First-principles data

Within rev-vdW-DF2 with spin-orbit coupling, the AbA–BcB–CaC–BcB stacking configuration of 4-layer WS<sub>2</sub> (site letters run upward through the stack, cations lowercase and anions uppercase) (remark: not checked against measurements) is found to have an avg. ESP at layer 2 atoms minus avg. ESP at layer 1 atoms (bottom-up numbering) of -51.7 mV, an avg. ESP at layer 3 atoms minus avg. ESP at layer 2 atoms (bottom-up numbering) of -59.7 mV and an avg. ESP at layer 4 atoms minus avg. ESP at layer 3 atoms (bottom-up numbering) of 50.7 mV.

a 4-layer stack of BN in Ab Bc Ab Ba stacking (site letters run upward through the stack, cations lowercase and anions uppercase) was studied in r²SCAN+rVV10 (remark: not checked against measurements), where its avg. ESP at layer 2 atoms minus avg. ESP at layer 1 atoms (bottom-up numbering) equals 138.5 mV, its upward e⁻ transfer (layer 1 → layer 2) equals -3.29 ×10¹² cm⁻², its avg. ESP at layer 3 atoms minus avg. ESP at layer 2 atoms (bottom-up numbering) equals -116.5 mV, its upward e⁻ transfer (layer 2 → layer 3) equals 3.22 ×10¹² cm⁻², its avg. ESP at layer 4 atoms minus avg. ESP at layer 3 atoms (bottom-up numbering) equals -26.7 mV and its upward e⁻ transfer (layer 3 → layer 4) equals 0.14 ×10¹² cm⁻².

Within rev-vdW-DF2, a 3-layer stack of WSe2 in AbA CaC AcA stacking (sites lettered from the bottom, anions in capitals) (remark: not checked against measurements) is found to have an avg. ESP at layer 2 atoms minus avg. ESP at layer 1 atoms (bottom-up numbering) of 61.3 mV and an avg. ESP at layer 3 atoms minus avg. ESP at layer 2 atoms (bottom-up numbering) of -9.1 mV.

a 5-layer stack of MoS2 in AbA BcB CbC BcB CaC stacking (site letters run upward through the stack, cations lowercase and anions uppercase) was studied in r²SCAN+rVV10 (remark: not checked against measurements), where its avg. ESP at layer 2 atoms minus avg. ESP at layer 1 atoms (bottom-up numbering) equals -47.4 mV, its upward e⁻ transfer (layer 1 → layer 2) equals 1.70 ×10¹² cm⁻², its avg. ESP at layer 3 atoms minus avg. ESP at layer 2 atoms (bottom-up numbering) equals -0.9 mV, its upward e⁻ transfer (layer 2 → layer 3) equals -0.02 ×10¹² cm⁻², its avg. ESP at layer 4 atoms minus avg. ESP at layer 3 atoms (bottom-up numbering) equals 0.0 mV and its upward e⁻ transfer (layer 3 → layer 4) equals -0.03 ×10¹² cm⁻².

a 4-layer stack of InSe in AbbA CaaC AbbA BccB stacking (sites lettered from the bottom, anions in capitals) was studied in rev-vdW-DF2 (remark: not checked against measurements), where its avg. ESP at layer 2 atoms minus avg. ESP at layer 1 atoms (bottom-up numbering) equals 31.9 mV, its avg. ESP at layer 3 atoms minus avg. ESP at layer 2 atoms (bottom-up numbering) equals -9.3 mV and its avg. ESP at layer 4 atoms minus avg. ESP at layer 3 atoms (bottom-up numbering) equals -29.1 mV.

a stack of 3 H-MoTe<sub>2</sub> monolayers arranged as AbA BaB AbA (site letters run upward through the stack, cations lowercase and anions uppercase) was studied in LDA (remark: not checked against measurements), where its avg. ESP at layer 2 atoms minus avg. ESP at layer 1 atoms (bottom-up numbering) equals 13.4 mV and its avg. ESP at layer 3 atoms minus avg. ESP at layer 2 atoms (bottom-up numbering) equals -13.4 mV.